Computed values

Experimentally, Ho (P63/mmc) has an ordered moment of 9.7 μB (for Ho, approximate, conical spin arrangement about c axis, neutron diffraction). revPBE+D3 gives hcp holmium in P63/mmc (remark: 4f moments left out) a spin contribution to the Ho magnetic moment of 0.00 Bohr magnetons.